Computed values

Calculations on Sb substituting for Si at the (114)[1-10] symmetric tilt grain boundary in C11b WSi2 (substituting for Si 1.7 Å from the boundary plane, one solute atom per 0.82 nm²) with r2SCAN (remark: not checked against measurements) yield a segregation energy from a substitutional site in bulk WSi2 (negative if bound) of -0.34 eV.
With r2SCAN, we obtain for substitutional C on Si sites at the WSi<sub>2</sub>(110)/TaN(0001) interface (tetragonal WSi<sub>2</sub>, Ta-terminated WC-type TaN) (one solute atom per 0.71 nm², matched at 4:9 surface cells, rotated by 0.2°, TaN strained by 3.1% and 2.3%) (remark: not checked against measurements; an idealized interface, with no sites tried inside the TaN; the solute relaxes over 1 Å off that site) a segregation energy from a substitutional site in bulk WSi2 (negative if bound) (most stable site) of -2.65 eV.
With r2SCAN, we obtain for an Si-site Al substitution at the coincidence interface joining tetragonal WSi<sub>2</sub>(110) to Si-terminated 3C-SiC(111) (one solute atom per 0.71 nm², matched at 4:9 surface cells, rotated by 0.2°, SiC strained by -1.7% and -2.5%) (remark: not checked against measurements; an idealized interface, with no sites tried inside the SiC) a segregation energy from a substitutional site in bulk WSi2 (negative if bound) (most stable site) of 0.12 eV.
With r2SCAN, we obtain for S_Si substitutional defect at the coincidence-site interface of tetragonal-phase WSi<sub>2</sub>(110) and N-terminated TiN(111) (one solute atom per 0.71 nm², matched at 4:9 surface cells, rotated by 0.2°, TiN strained by 1.2% and 0.4%) (remark: not checked against measurements; an idealized interface, with no sites tried inside the TiN) a segregation energy from a substitutional site in bulk WSi2 (negative if bound) (most stable site) of -1.71 eV.